Computed values

adsorbate-free Pt (111) facet, Ga atom (in CH3Ga; bonded to C, and to 3 Pt of the surface) of reacted GaMe3 (split into CH3Ga (on Pt) and 2 × CH3 (on Pt)), at a coverage of 0.94/nm² | PBEsol ΔSCF on r2SCAN+rVV10 geometries (remark: not checked against measurements; other products may be lower) | core-level Ga 2p3/2 binding-energy shift (relative to Ga bonded to 3 C in gaseous GaMe3, after adding the adsorbate-free surface's work function): -0.99 eV